Simulation summary

* MoAg (space group Pm-3m): DFT-PBE (remark: doubtful: it includes the strain energy of another functional's geometry) energy relative to the P21/m structure 560.8 meV/atom
* AsP2 (space group C2/m): r2SCAN+rVV10 (remark: doubtful: it includes the strain energy of another functional's geometry) energy relative to the P21/m structure -46.00 meV/atom